zinc-doped InAlP$_2$ (P-4m2) with [Zn_Al] = 1.4×10²¹ cm⁻³ (12.5% of that sublattice), ordered alloy, neutral dopants in a periodic supercell, undoped r2SCAN lattice parameters, without SOC
functional: TASK on r²SCAN geometries
remark: not checked against measurements
dopant scattering potential for holes (rms matrix element times cell volume, between states 0.78 Å⁻¹ apart and 0.21 eV from the band edge): 60 eV Å³

Zn-doped InSb (F-43m, 9.0×10²⁰ cm⁻³, 6.25% of In sites substituted), ordered doping with neutral centers, lattice parameters constrained to undoped r2SCAN+rVV10 values, excluding spin-orbit coupling
functional: r²SCAN
remark: not checked against measurements
dopant scattering potential for holes (rms matrix element times cell volume, between states 0.68 Å⁻¹ apart and 0.27 eV from the band edge): 38 eV Å³

Hg-doped GaAs (F-43m, 6.25% of Ga sites substituted, 1.4×10²¹ cm⁻³), periodically repeated neutral dopants, lattice constants fixed at the undoped r2SCAN values, no SOC
functional: r²SCAN
remark: not checked against measurements
dopant scattering potential for holes (rms matrix element times cell volume, between states 0.78 Å⁻¹ apart and 0.29 eV from the band edge): 120 eV Å³

CdTe (F-43m) with Sb on 6.25% of the Te sites (9.0×10²⁰ cm⁻³), periodic array of neutral dopants, at the undoped r2SCAN+rVV10 lattice, no spin-orbit coupling
functional: r²SCAN
remark: not checked against measurements
dopant scattering potential for holes (rms matrix element times cell volume, between states 0.68 Å⁻¹ apart and 0.19 eV from the band edge): 170 eV Å³

GaSb (F-43m) with Zn on 6.25% of the Ga sites (1.1×10²¹ cm⁻³), periodic array of neutral dopants, at the undoped r2SCAN+rVV10 lattice, no spin-orbit coupling
functional: LAK on r²SCAN geometries
remark: not checked against measurements
dopant scattering potential for holes (rms matrix element times cell volume, between states 0.73 Å⁻¹ apart and 0.32 eV from the band edge): 69 eV Å³

GaAlAs$_2$ in the P-4m2 structure with 3.12% substitution of As by C (6.8×10²⁰ cm⁻³), ordered alloy, neutral dopants in a periodic supercell, undoped r2SCAN lattice parameters, without SOC
functional: LAK on r²SCAN geometries
remark: not checked against measurements
dopant scattering potential for holes (rms matrix element times cell volume, between states 0.55 Å⁻¹ apart and 0.21 eV from the band edge): 54 eV Å³

CdTe (F-43m) with P on 1.56% of the Te sites (2.3×10²⁰ cm⁻³), periodic array of neutral dopants, at the undoped r2SCAN+rVV10 lattice, no spin-orbit coupling
functional: r²SCAN
remark: not checked against measurements
dopant scattering potential for holes (rms matrix element times cell volume, between states 0.42 Å⁻¹ apart and 0.12 eV from the band edge): 44 eV Å³

Si$_3$Ge in the P-4m2 structure with 1.04% substitution of Si by B (3.8×10²⁰ cm⁻³), ordered alloy, neutral dopants repeated periodically, site with 4 Si neighbors, r2SCAN lattice constants of the undoped host, site symmetry -42m, SOC neglected
functional: HSE06 on r²SCAN geometries
remark: not checked against measurements; another form is close in energy, and other methods may prefer it
dopant scattering potential for holes (rms matrix element times cell volume, between states 0.49 Å⁻¹ apart and 0.25 eV from the band edge): 11 eV Å³

Sn-doped GaSb (F-43m, 5.5×10²⁰ cm⁻³, 3.12% of Sb sites substituted), ordered doping with neutral centers, lattice parameters constrained to undoped r2SCAN+rVV10 values, excluding spin-orbit coupling
functional: LAK on r²SCAN geometries
remark: not checked against measurements
dopant scattering potential for holes (rms matrix element times cell volume, between states 0.52 Å⁻¹ apart and 0.30 eV from the band edge): 77 eV Å³

Mg-substituted 4H-SiC (P63mc, 2.78% of C atoms replaced, dopant density 1.3×10²¹ cm⁻³), periodic array of neutral dopants, site beside 4 Si (quasi-cubic), at the undoped r2SCAN lattice, site symmetry 1, no spin-orbit coupling
functional: LAK on r²SCAN geometries
remark: not checked against measurements; another form is close in energy, and other methods may prefer it
dopant scattering potential for holes (rms matrix element times cell volume, between states 0.79 Å⁻¹ apart and 0.27 eV from the band edge): 88 eV Å³

Be-doped InSb (F-43m, 2.3×10²⁰ cm⁻³, 1.56% of In sites substituted), ordered doping with neutral centers, lattice parameters constrained to undoped r2SCAN+rVV10 values, excluding spin-orbit coupling
functional: r²SCAN
remark: not checked against measurements
dopant scattering potential for holes (rms matrix element times cell volume, between states 0.42 Å⁻¹ apart and 0.18 eV from the band edge): 20 eV Å³